First-principles data

amorphous Ga-Zn oxide (Ga:Zn = 1:2), Zn atom (with a share of the trapped electrons; neighbours O at 1.94, 2.04 and 2.19 Å; nearest metal Ga at 2.47 Å; 3.65 Å from the defect) at interstitial H (charge -1; as a hydroxyl; nearest metals Zn at 2.5 Å, Ga at 2.5 Å, Zn at 2.6 Å, Zn at 2.7 Å and Zn at 3.0 Å); HSE06 on r2SCAN geometries (remark: such values missed their lab check; a learned potential made the glass; metals trap two of the electrons, and in HSE06 such forms are almost never as stable as charge +1; includes a lasting rearrangement of the glass); quadrupole coupling C_Q of ⁶⁷Zn -26.6 MHz; field-gradient asymmetry η 0.56